DFT results

Formula & System & Theory & Kinetic energy of the Sr along the normal (at 102.47 fs) [eV] & Kinetic energy of the Sr along the normal (at 132.47 fs) [eV] & Kinetic energy of the Sr along the normal (at 171.47 fs) [eV] \\
\hline
bare tetragonal SrTiO3(001), SrO-ended & recoil ejection of Sr from the surface, single trajectory, Sr bonded to 8 O atoms of the slab and 0.19 Å lower than the highest atom, given 11.77 eV of kinetic energy along the outward normal, 1.21 nm² supercell, T = 0 K & r2SCAN molecular dynamics & 1.57 & 0.94 & 0.69 \\